First-principles data

1. a-Si₃N₄ with an areal density of 4.3 per nm² for NH₂ and 4.3 per nm² for NH, methanethiol adsorbed, surface cell area 1.16 nm², p = 10 Pa: transition-state theory on optB88-vdW//r²SCAN+rVV10 (remark: not checked against measurements; one patch of a glass that a learned potential made; the slab has a lower form) log10 of the equilibrium fractional coverage by the intact molecule, ignoring reactions (250 °C) -6.0